According to RPBE, BaNiP (space group Pnma, orthorhombic) (compare: structure) has a volume in RPBE of 24.05 Å³ per atom and a formation energy in RPBE of -0.812 eV per atom.